First-principles data

## LaF$_{3}$(0001) facet, ligand transfer F* + SiCl4 → Cl* + SiFCl3, which hands Cl to a top La atom (originally bonded to 9 F; already with 2 Cl in place of as many F), periodic surface cell, 1.33 nm² in area
transition-state theory on rev-vdW-DF2//r2SCAN+rVV10 results
remark: r2SCAN+rVV10 missed its lab check on barriers; a higher saddle may lie on the way; other bonds change too
log10(rate/s⁻¹) per free site, from the gas at 1 Torr and 150 °C: -2.3
log10(rate/s⁻¹) per free site, from the gas at 1 Torr and 250 °C: -1.7
log10(rate/s⁻¹) per free site, from the gas at 1 Torr and 350 °C: -1.2
base-10 logarithm of the forward rate constant in s⁻¹ at 150 °C, with the adsorbed state as the initial state: 3.5
base-10 logarithm of the forward rate constant in s⁻¹ at 250 °C, with the adsorbed state as the initial state: 5.1
base-10 logarithm of the forward rate constant in s⁻¹ at 350 °C, with the adsorbed state as the initial state: 6.2

## Mn + Hg system (two neutral atoms in free space), lowest state found, head-on (180° c.m. scattering), c.m. energies
scalar-relativistic ωB97M-V results
remark: not checked against measurements
minimum interatomic separation R$_{min}$ in a collision at 1 eV: 2.351 Å
minimum interatomic separation R$_{min}$ in a collision at 3 eV: 2.061 Å
minimum interatomic separation R$_{min}$ in a collision at 10 eV: 1.740 Å
minimum interatomic separation R$_{min}$ in a collision at 30 eV: 1.449 Å
minimum interatomic separation R$_{min}$ in a collision at 100 eV: 1.131 Å
minimum interatomic separation R$_{min}$ in a collision at 300 eV: 0.880 Å

## dissociation of adsorbed cyclo[CCHCHCHCHCH] into cyclo[CCCHCHCHCH]* and H* on Ru(0001)
RPBE//rev-vdW-DF2 results
remark: not checked against measurements
surface reaction energy ΔE, each adsorbate in its own cell: -0.09 eV

## SiMe3(NHSiMe3) adsorbed on Ir(111), with a quarter layer of O in fcc hollows (2×2), adsorbed as the whole molecule, 0.98 per square nanometre
rev-vdW-DF2 results
remark: not checked against measurements
binding energy to the surface (negative if bound): -1.00 eV